First-principles data

| Formula | Space group | Theory | Result | measured |
|---|---|---|---|---|
| 3C-carborundum | F-43m | PBE | theoretical min. direct gap 4.522 eV | smallest direct gap 6.0 eV (cubic, 300 K) |
| tetragonal CdHgS2 | P-4m2 | PBEsol | bulk modulus B0 61 GPa | - |